Calculated properties

With PET-MAD-S 1.6+D3(BJ) (machine-learned potential), we obtain for ordered In0.5Ga0.5As (Cm) (Cm order with 44% unlike pairs) a total energy with respect to the Cm configuration with 61% unlike-atom pairs of 9.770 meV per atom.